OH-terminated amorphous HfO2 (6.7 OH nm⁻²), surface O atom (bonded to 3 Hf; 3.9 Å below the adsorbate-free surface's top heavy atom) beside intact adsorbed Hf(NMe2)4, coverage = 0.84/nm2 by HSE06 ΔSCF on r²SCAN+rVV10 geometries (remark: its lab check passed, but had no case like this; one small patch, and a learned potential made the glass; at best metastable, as a reacted form is lower; a bond of the surface opens) -> O 1s XPS binding energy referred to the vacuum level of the surface before adsorption and calibrated to a single measured peak 534.27 eV, O 1s binding energy shift relative to the substrate peak -0.08 eV
OH-terminated amorphous InGaZnO4 (6.9 OH nm⁻²), surface Zn atom (bonded to 3 O, and to N of the adsorbate; 1.2 Å below the adsorbate-free surface's top heavy atom) beside intact adsorbed pyridine, coverage = 0.86/nm2 by r²SCAN+rVV10 (remark: one small patch, and a learned potential made the glass; the surface is metastable, as it has a lower form; a bond of the surface opens) -> shortest Zn-O bond distance 1.92 angstrom, distance from Zn to its farthest bonded O neighbor 1.95 angstrom, substrate–adsorbate bond distance d(Zn–N) 2.08 angstrom